Calculated properties

Al1 Ga4 Sb5 in #8 by LDA → ΔH<sub>f</sub> -0.15 eV atom⁻¹
Ca2 N3 V2 in #12 by PBEsol → ΔH<sub>f</sub> -1.18 eV atom⁻¹
Cr1 Rh2 Zr1 in #47 by PET-OMat-S (machine-learned potential) → ΔH<sub>f</sub> -0.44 eV atom⁻¹
Ba1 Sn1 in #194 by r2SCAN → ΔH<sub>f</sub> -0.62 eV atom⁻¹
Rb2SrCdSb2 in P-4m2 by vdW-DF3-opt2 → ΔH<sub>f</sub> -0.65 eV atom⁻¹
palmierite-type Ba<sub>3</sub>Nb<sub>2</sub>O<sub>8</sub> in #166 by LDA (remark: doubtful: it includes the strain energy of another functional's geometry) → ΔH<sub>f</sub> -3.15 eV atom⁻¹
C<sub>14</sub>H<sub>26</sub>PdO<sub>6</sub> in #2 by HSE06 (remark: doubtful: it includes the strain energy of another functional's geometry) → ΔH<sub>f</sub> -0.37 eV atom⁻¹
Bi2 Ni1 Ru1 Ti2 in #122 by PBEsol → ΔH<sub>f</sub> -0.31 eV atom⁻¹
Al1 Cu1 W1 in #107 by RPA@r²SCAN → ΔH<sub>f</sub> 0.09 eV atom⁻¹
As1 P1 Ru2 Y1 in #107 by WC (remark: doubtful: it includes the strain energy of another functional's geometry) → ΔH<sub>f</sub> -0.92 eV atom⁻¹
Mg1 P2 Tl2 in #194 by r²SCAN+rVV10 → ΔH<sub>f</sub> -0.10 eV atom⁻¹
Ca2Sr2SiGe in P-4m2 by vdW-DF-C09 → ΔH<sub>f</sub> -0.55 eV atom⁻¹
Br2 I2 Sn1 in #15 by PET-OMAD-S+D3(BJ) (machine-learned potential) → ΔH<sub>f</sub> -0.81 eV atom⁻¹
NaLi2CrF6 in R-3 by WC → ΔH<sub>f</sub> -3.02 eV atom⁻¹
As2 B2 Ga1 Sb1 in #44 by r2SCAN → ΔH<sub>f</sub> 0.09 eV atom⁻¹
NbCoNiAl in F-43m by revTPSS (remark: doubtful: the cell isn't fully relaxed) → ΔH<sub>f</sub> -0.40 eV atom⁻¹